Within TDDFT on the F centre (PBE0, in an embedded cluster), K4MgF6 (R-3c) is found to have a mean F-center absorption energy (TDDFT) of 3.49 eV, a position of the lowest-energy component of the F-center band from time-dependent DFT of 3.27 eV and a F-center band splitting (TDDFT) of 0.50 eV.
K3OCl (Pnma) was studied in TDDFT on the F centre (PBE0, in an embedded cluster), where its mean F-center absorption energy (TDDFT) equals 2.20 eV, its position of the lowest-energy component of the F-center band from time-dependent DFT equals 2.128 eV and its F-center band splitting (TDDFT) equals 0.14 eV.